Relaxed structures from a DFT study of interstitial Ag at the 90° Shockley partial in Si (Fd-3m)

They can include metastable forms and reference structures, such as a clean host or a free molecule. Learned potentials proposed many of the starting structures, and made any amorphous part.

The defect in the dipole's cell (AgSi576, charge +1), relaxed in r2SCAN:
577
Lattice="18.8433 -18.9121 -0.0004 21.0148 18.9121 -0.0003 0 0 15.3992" pbc="T T T"
Si 16.479 -12.978 0.034
Si 23.09 -12.995 0.045
Si 18.691 -12.196 0.034
Si 25.262 -12.161 0.04
Si 11.94 -9.836 0.024
Si 7.475 -6.652 0.046
Si 9.705 -5.783 0.044
Si 30.776 3.406 0.029
Si 30.742 5.817 0.026
Si 32.973 6.681 0.035
Si 26.268 9.044 0.006
Si 21.789 9.847 -0.001
Si 28.5 9.863 0.025
Si 15.168 12.175 0.019
Si 21.755 12.208 0.032
Si 17.347 12.995 0.024
Si 23.97 12.994 0.043
Si 21.016 -16.155 0.092
Si 16.592 -15.336 0.067
Si 9.692 -3.369 0.067
Si 31.808 -2.91 0.07
Si 5.067 -2.751 0.102
Si 38.015 -0.391 0.129
Si 35.793 0.424 0.144
Si 35.405 2.775 0.063
Si 8.653 2.897 0.129
Si 4.348 3.565 0.098
Si 17.254 15.345 0.066
Si 23.872 15.354 0.081
Si 19.431 16.156 0.075
Si 2.485 0.399 0.177
Si 4.741 -0.395 0.254
Si 31.476 -0.615 0.41
Si 9.09 0.618 0.534
Si 29.273 -0.632 1.386
Si 11.357 0.631 1.431
Si 15.737 -0.392 1.698
Si 19.878 -3.552 1.844
Si 26.429 -3.567 1.833
Si 13.144 -3.468 1.827
Si 28.653 -2.868 1.783
Si 22.12 -2.779 1.845
Si 15.442 -2.737 1.827
Si 24.741 0.35 1.832
Si 17.998 0.398 1.769
Si 18.289 2.746 1.825
Si 11.779 2.911 1.788
Si 20.528 3.549 1.844
Si 27.368 3.463 1.85
Si 13.992 3.603 1.808
Si 14.055 5.942 1.845
Si 15.307 -9.823 1.924
Si 21.951 -9.847 1.923
Si 28.523 -9.798 1.87
Si 17.536 -9.05 1.917
Si 24.148 -9.04 1.914
Si 30.727 -6.76 1.865
Si 17.555 -6.689 1.88
Si 24.164 -6.695 1.881
Si 19.786 -5.911 1.877
Si 26.372 -5.914 1.859
Si 13.086 -5.847 1.879
Si 22.437 -0.44 1.858
Si 25.005 2.732 1.867
Si 20.636 5.908 1.875
Si 27.377 5.866 1.906
Si 16.26 6.71 1.869
Si 22.872 6.692 1.888
Si 29.633 6.651 1.947
Si 9.691 6.798 1.864
Si 16.281 9.055 1.903
Si 22.904 9.057 1.919
Si 29.62 9.051 1.949
Si 11.9 9.83 1.868
Si 25.136 9.84 1.929
Si 18.479 9.854 1.914
Si 17.71 -16.141 2.007
Si 19.906 -15.35 2.01
Si 13.131 -12.981 1.961
Si 19.796 -12.994 1.967
Si 15.351 -12.189 1.954
Si 21.993 -12.201 1.964
Si 10.827 -9.012 1.951
Si 10.829 -6.611 1.956
Si 32.915 -5.971 1.951
Si 6.319 -5.887 1.977
Si 32.858 -3.639 2.008
Si 6.244 -3.515 2.015
Si 35.002 -2.766 1.994
Si 8.464 -2.649 2.028
Si 32.048 2.715 1.961
Si 5.445 2.765 2.034
Si 34.251 3.566 1.979
Si 7.573 3.658 2.042
Si 7.514 5.99 1.971
Si 18.442 12.208 1.95
Si 25.109 12.213 1.962
Si 20.64 13.001 1.961
Si 20.537 15.357 2.001
Si 22.735 16.149 2.014
Si 1.419 -0.402 2.099
Si 34.797 -0.4 2.081
Si 39.028 0.41 2.083
Si 5.808 0.419 2.204
Si 32.603 0.396 2.162
Si 8.087 -0.312 2.392
Ag 27.166 0.767 2.37
Si 12.372 -0.302 3.423
Si 14.665 0.41 3.599
Si 29.377 0.369 3.632
Si 12.022 -2.644 3.744
Si 19.06 -0.404 3.7
Si 21.31 0.408 3.733
Si 15 2.753 3.724
Si 10.778 3.759 3.738
Si 18.632 -9.853 3.849
Si 25.229 -9.827 3.844
Si 20.843 -9.074 3.844
Si 14.192 -9.023 3.847
Si 27.426 -9.048 3.795
Si 20.853 -6.723 3.81
Si 27.422 -6.726 3.787
Si 14.204 -6.65 3.809
Si 29.632 -6.006 3.781
Si 16.454 -5.894 3.801
Si 23.063 -5.948 3.808
Si 29.611 -3.685 3.75
Si 23.119 -3.608 3.784
Si 16.542 -3.534 3.759
Si 25.332 -2.899 3.786
Si 18.8 -2.754 3.766
Si 28.672 2.713 3.785
Si 21.614 2.756 3.765
Si 17.223 3.542 3.752
Si 23.883 3.538 3.782
Si 17.327 5.9 3.788
Si 23.982 5.903 3.808
Si 10.784 6.064 3.777
Si 13 6.748 3.774
Si 19.543 6.698 3.803
Si 26.236 6.67 3.819
Si 13 9.07 3.79
Si 19.574 9.057 3.835
Si 26.265 9.054 3.849
Si 15.196 9.845 3.831
Si 21.79 9.846 3.846
Si 21.016 -16.155 3.945
Si 16.574 -15.347 3.927
Si 16.465 -12.988 3.89
Si 23.09 -12.996 3.895
Si 18.678 -12.21 3.887
Si 25.263 -12.161 3.889
Si 11.959 -9.806 3.876
Si 7.477 -6.653 3.897
Si 9.706 -5.785 3.895
Si 9.694 -3.369 3.917
Si 31.738 -2.808 3.901
Si 35.379 2.768 3.932
Si 30.902 3.523 3.882
Si 4.349 3.564 3.949
Si 30.799 5.894 3.879
Si 33.014 6.726 3.887
Si 28.502 9.86 3.877
Si 15.164 12.18 3.871
Si 21.756 12.207 3.881
Si 17.34 13.005 3.879
Si 23.971 12.993 3.892
Si 17.244 15.358 3.922
Si 23.873 15.354 3.932
Si 19.422 16.162 3.933
Si 5.068 -2.751 3.953
Si 25.727 -0.621 4.033
Si 31.541 -0.446 4.048
Si 37.961 -0.392 4.021
Si 2.488 0.4 4.032
Si 8.653 2.896 3.979
Si 4.744 -0.395 4.105
Si 35.708 0.41 4.063
Si 9.093 0.618 4.383
Si 27.94 -0.649 5.155
Si 11.361 0.63 5.279
Si 28.487 -2.899 5.62
Si 15.735 -0.394 5.551
Si 17.994 0.396 5.624
Si 11.781 2.911 5.637
Si 28.521 -9.798 5.719
Si 24.117 -6.751 5.74
Si 30.726 -6.773 5.7
Si 17.547 -6.696 5.734
Si 26.324 -6.031 5.73
Si 19.776 -5.915 5.732
Si 13.084 -5.85 5.731
Si 26.339 -3.726 5.714
Si 19.864 -3.557 5.702
Si 13.142 -3.47 5.678
Si 22.091 -2.762 5.706
Si 15.44 -2.739 5.679
Si 22.291 -0.405 5.682
Si 24.5 0.399 5.714
Si 18.286 2.744 5.675
Si 24.989 2.721 5.685
Si 27.325 3.439 5.656
Si 20.525 3.547 5.693
Si 13.995 3.601 5.657
Si 27.363 5.837 5.716
Si 14.056 5.94 5.693
Si 20.636 5.906 5.723
Si 16.262 6.708 5.717
Si 22.871 6.694 5.735
Si 9.691 6.798 5.713
Si 16.281 9.053 5.75
Si 11.901 9.82 5.711
Si 13.112 -12.998 5.823
Si 19.787 -13.006 5.819
Si 15.336 -12.202 5.813
Si 21.983 -12.219 5.816
Si 21.931 -9.872 5.776
Si 15.299 -9.833 5.778
Si 17.528 -9.058 5.771
Si 24.124 -9.081 5.77
Si 10.821 -9.018 5.804
Si 10.827 -6.615 5.809
Si 6.32 -5.888 5.827
Si 32.895 -5.941 5.781
Si 32.824 -3.596 5.824
Si 34.973 -2.752 5.847
Si 7.513 5.989 5.821
Si 29.617 6.636 5.797
Si 29.616 9.039 5.804
Si 22.903 9.058 5.766
Si 25.135 9.842 5.777
Si 18.479 9.855 5.762
Si 18.441 12.209 5.798
Si 25.11 12.214 5.811
Si 20.64 13 5.81
Si 17.704 -16.147 5.861
Si 19.9 -15.358 5.862
Si 6.246 -3.515 5.865
Si 8.466 -2.649 5.878
Si 1.42 -0.404 5.949
Si 39.028 0.407 5.939
Si 31.996 2.706 5.862
Si 5.446 2.765 5.885
Si 34.217 3.544 5.854
Si 7.574 3.658 5.892
Si 20.536 15.356 5.851
Si 22.734 16.147 5.864
Si 34.571 -0.41 5.979
Si 32.26 0.346 6.116
Si 5.811 0.418 6.054
Si 8.091 -0.312 6.242
Si 12.373 -0.302 7.275
Si 27.756 0.334 7.315
Si 14.664 0.41 7.453
Si 27.418 -6.763 7.65
Si 29.618 -6.024 7.599
Si 29.595 -3.707 7.552
Si 23.151 -3.563 7.634
Si 16.531 -3.543 7.614
Si 18.787 -2.758 7.624
Si 25.36 -2.778 7.611
Si 12.021 -2.644 7.595
Si 19.031 -0.404 7.575
Si 25.542 -0.415 7.616
Si 21.266 0.409 7.61
Si 28.367 2.64 7.607
Si 15 2.753 7.575
Si 21.609 2.754 7.616
Si 17.223 3.541 7.603
Si 23.881 3.539 7.615
Si 10.781 3.759 7.588
Si 17.327 5.898 7.637
Si 10.786 6.064 7.626
Si 13.002 6.747 7.623
Si 13.001 9.069 7.636
Si 16.465 -12.991 7.743
Si 23.087 -13.002 7.747
Si 18.678 -12.209 7.739
Si 25.26 -12.17 7.742
Si 18.634 -9.85 7.702
Si 11.93 -9.849 7.728
Si 25.224 -9.84 7.698
Si 20.846 -9.065 7.696
Si 27.426 -9.075 7.657
Si 14.168 -9.05 7.699
Si 7.476 -6.655 7.747
Si 14.19 -6.669 7.662
Si 20.861 -6.709 7.663
Si 16.442 -5.906 7.654
Si 23.071 -5.916 7.659
Si 9.705 -5.785 7.745
Si 30.72 3.373 7.746
Si 30.718 5.792 7.736
Si 23.981 5.902 7.654
Si 19.543 6.698 7.652
Si 26.24 6.659 7.65
Si 32.953 6.663 7.741
Si 26.264 9.045 7.692
Si 19.574 9.057 7.682
Si 21.79 9.846 7.695
Si 15.194 9.853 7.671
Si 28.498 9.859 7.727
Si 15.155 12.193 7.702
Si 21.756 12.207 7.729
Si 17.336 13.005 7.723
Si 23.971 12.993 7.74
Si 21.016 -16.159 7.794
Si 16.57 -15.35 7.779
Si 9.694 -3.37 7.767
Si 31.737 -2.864 7.77
Si 5.069 -2.752 7.801
Si 37.928 -0.398 7.85
Si 35.375 2.762 7.786
Si 8.656 2.896 7.829
Si 4.348 3.56 7.8
Si 17.234 15.358 7.766
Si 23.874 15.353 7.781
Si 19.414 16.159 7.777
Si 2.49 0.397 7.88
Si 35.658 0.399 7.886
Si 4.746 -0.396 7.954
Si 31.254 -0.587 8.118
Si 9.098 0.619 8.233
Si 28.987 -0.625 9.036
Si 11.365 0.631 9.131
Si 15.724 -0.393 9.412
Si 30.722 -6.768 9.536
Si 26.405 -3.604 9.528
Si 13.139 -3.473 9.53
Si 28.614 -2.899 9.478
Si 15.436 -2.74 9.533
Si 22.328 -0.398 9.532
Si 17.978 0.399 9.492
Si 24.557 0.41 9.541
Si 18.286 2.746 9.528
Si 11.783 2.913 9.488
Si 20.525 3.55 9.545
Si 27.26 3.486 9.537
Si 13.997 3.601 9.509
Si 14.057 5.941 9.544
Si 21.945 -9.854 9.624
Si 15.293 -9.84 9.627
Si 28.525 -9.811 9.576
Si 17.523 -9.06 9.621
Si 24.141 -9.051 9.617
Si 17.546 -6.698 9.585
Si 24.152 -6.709 9.583
Si 32.905 -5.971 9.636
Si 13.08 -5.853 9.582
Si 19.776 -5.911 9.583
Si 26.356 -5.941 9.56
Si 19.87 -3.553 9.553
Si 22.099 -2.751 9.555
Si 24.957 2.746 9.551
Si 20.636 5.908 9.574
Si 27.339 5.864 9.584
Si 16.263 6.71 9.564
Si 22.871 6.695 9.583
Si 9.694 6.789 9.567
Si 16.28 9.056 9.592
Si 22.903 9.058 9.615
Si 11.899 9.823 9.554
Si 25.136 9.837 9.623
Si 18.48 9.852 9.611
Si 18.439 12.207 9.643
Si 17.707 -16.146 9.707
Si 19.903 -15.354 9.71
Si 13.098 -13.015 9.668
Si 19.793 -12.999 9.668
Si 15.324 -12.21 9.659
Si 21.99 -12.207 9.665
Si 10.815 -9.024 9.654
Si 10.824 -6.619 9.658
Si 6.319 -5.888 9.676
Si 32.837 -3.639 9.68
Si 6.246 -3.517 9.714
Si 34.974 -2.759 9.696
Si 8.466 -2.65 9.727
Si 31.964 2.663 9.694
Si 5.448 2.763 9.733
Si 34.188 3.527 9.693
Si 7.575 3.656 9.741
Si 7.515 5.986 9.672
Si 29.598 6.63 9.65
Si 29.612 9.035 9.652
Si 25.11 12.21 9.658
Si 20.639 12.997 9.657
Si 20.534 15.354 9.695
Si 22.733 16.144 9.71
Si 1.41 -0.407 9.789
Si 34.599 -0.413 9.839
Si 39.013 0.404 9.768
Si 5.817 0.418 9.901
Si 32.308 0.317 9.981
Si 8.094 -0.312 10.089
Si 12.372 -0.302 11.131
Si 28.03 0.316 11.083
Si 14.664 0.411 11.315
Si 29.644 -3.745 11.418
Si 25.409 -2.751 11.448
Si 12.019 -2.644 11.446
Si 19.052 -0.401 11.427
Si 25.743 -0.408 11.356
Si 28.408 2.651 11.432
Si 15.002 2.755 11.429
Si 10.78 3.756 11.44
Si 18.64 -9.844 11.549
Si 25.228 -9.831 11.544
Si 20.854 -9.054 11.544
Si 27.424 -9.055 11.499
Si 14.171 -9.047 11.547
Si 14.192 -6.667 11.511
Si 20.877 -6.697 11.509
Si 27.421 -6.736 11.484
Si 29.637 -6.049 11.461
Si 16.445 -5.903 11.504
Si 23.091 -5.897 11.503
Si 16.537 -3.54 11.465
Si 23.188 -3.541 11.471
Si 18.794 -2.754 11.473
Si 21.296 0.41 11.459
Si 21.604 2.758 11.474
Si 17.226 3.544 11.458
Si 23.866 3.554 11.477
Si 17.328 5.902 11.489
Si 23.973 5.913 11.511
Si 10.786 6.06 11.48
Si 19.547 6.695 11.506
Si 26.228 6.678 11.513
Si 13 6.75 11.471
Si 12.999 9.073 11.484
Si 19.575 9.054 11.534
Si 26.259 9.057 11.549
Si 15.199 9.838 11.522
Si 21.792 9.842 11.547
Si 21.021 -16.156 11.64
Si 16.569 -15.348 11.621
Si 16.465 -12.988 11.587
Si 23.092 -12.997 11.595
Si 18.68 -12.204 11.586
Si 25.263 -12.164 11.59
Si 11.933 -9.846 11.576
Si 7.475 -6.655 11.596
Si 9.704 -5.786 11.594
Si 9.692 -3.37 11.617
Si 31.777 -2.892 11.631
Si 5.068 -2.753 11.649
Si 35.373 2.76 11.624
Si 30.739 3.385 11.587
Si 4.352 3.564 11.647
Si 30.727 5.8 11.581
Si 32.958 6.668 11.587
Si 28.497 9.86 11.576
Si 15.166 12.171 11.554
Si 21.756 12.203 11.578
Si 17.341 13 11.572
Si 23.973 12.987 11.59
Si 23.874 15.348 11.628
Si 17.242 15.352 11.611
Si 19.42 16.157 11.624
Si 37.952 -0.396 11.699
Si 2.496 0.399 11.714
Si 35.693 0.401 11.733
Si 8.653 2.896 11.679
Si 4.748 -0.397 11.796
Si 31.339 -0.611 11.992
Si 9.091 0.618 12.084
Si 29.082 -0.624 12.922
Si 11.356 0.63 12.982
Si 28.648 -2.895 13.323
Si 15.742 -0.393 13.267
Si 24.693 0.404 13.309
Si 11.781 2.91 13.339
Si 28.522 -9.797 13.421
Si 30.735 -6.779 13.4
Si 17.557 -6.69 13.431
Si 24.164 -6.699 13.428
Si 13.082 -5.85 13.43
Si 19.79 -5.903 13.429
Si 26.369 -5.929 13.407
Si 26.434 -3.59 13.371
Si 13.141 -3.47 13.379
Si 19.892 -3.544 13.396
Si 15.439 -2.738 13.382
Si 22.129 -2.741 13.392
Si 22.426 -0.395 13.351
Si 18.008 0.397 13.35
Si 18.291 2.746 13.385
Si 24.99 2.747 13.384
Si 20.532 3.544 13.408
Si 27.289 3.485 13.366
Si 13.993 3.606 13.358
Si 14.054 5.947 13.395
Si 20.638 5.904 13.433
Si 27.353 5.864 13.427
Si 16.261 6.711 13.417
Si 22.873 6.691 13.446
Si 9.691 6.798 13.415
Si 16.281 9.055 13.449
Si 11.903 9.816 13.412
Si 17.718 -16.14 13.548
Si 13.108 -13.006 13.514
Si 19.799 -12.993 13.514
Si 15.334 -12.202 13.506
Si 21.995 -12.2 13.512
Si 15.301 -9.833 13.475
Si 21.952 -9.847 13.472
Si 17.532 -9.053 13.468
Si 10.819 -9.019 13.501
Si 24.147 -9.042 13.464
Si 10.826 -6.616 13.507
Si 32.921 -5.991 13.488
Si 6.317 -5.887 13.526
Si 32.874 -3.664 13.533
Si 35 -2.764 13.549
Si 31.988 2.672 13.533
Si 34.208 3.536 13.537
Si 7.514 5.989 13.521
Si 29.609 6.637 13.495
Si 29.615 9.04 13.5
Si 22.903 9.056 13.474
Si 25.136 9.836 13.484
Si 18.48 9.852 13.461
Si 18.443 12.205 13.492
Si 25.109 12.21 13.515
Si 20.642 12.996 13.507
Si 20.539 15.352 13.543
Si 19.911 -15.348 13.555
Si 6.243 -3.515 13.564
Si 8.463 -2.649 13.577
Si 1.437 -0.404 13.629
Si 39.057 0.413 13.601
Si 5.445 2.765 13.583
Si 7.573 3.658 13.591
Si 22.736 16.145 13.557
Si 34.66 -0.412 13.687
Si 32.387 0.331 13.821
Si 5.806 0.418 13.752
Si 8.085 -0.312 13.941
Si 12.367 -0.302 14.975
Si 28.123 0.315 14.965
Si 25.794 -0.409 15.201
Si 14.657 0.413 15.153
Si 27.425 -9.048 15.349
Si 27.425 -6.726 15.335
Si 29.642 -6.039 15.317
Si 16.451 -5.899 15.35
Si 23.1 -5.893 15.35
Si 29.655 -3.731 15.277
Si 16.544 -3.536 15.309
Si 23.199 -3.537 15.315
Si 18.805 -2.753 15.315
Si 25.425 -2.748 15.294
Si 12.019 -2.643 15.294
Si 19.11 -0.405 15.277
Si 21.394 0.394 15.304
Si 21.633 2.749 15.331
Si 28.45 2.67 15.266
Si 14.997 2.756 15.275
Si 17.22 3.546 15.306
Si 23.902 3.528 15.325
Si 10.778 3.759 15.288
Si 17.325 5.903 15.34
Si 10.784 6.064 15.327
Si 12.999 6.752 15.326
Si 12.999 9.075 15.343
Si 18.647 -9.837 15.397
Si 25.23 -9.827 15.393
Si 14.178 -9.04 15.395
Si 20.861 -9.049 15.392
Si 14.197 -6.66 15.358
Si 20.884 -6.692 15.356
Si 23.99 5.896 15.368
Si 19.542 6.7 15.355
Si 26.248 6.654 15.37
Si 19.573 9.059 15.385
Si 15.199 9.842 15.38
